First-principles data

P(OEt)3 adsorbed on bare Cu(111), coverage 0.67 per nm², intact; rev-vdW-DF2; shortest bond from adsorbate P to surface Cu: 2.24 Å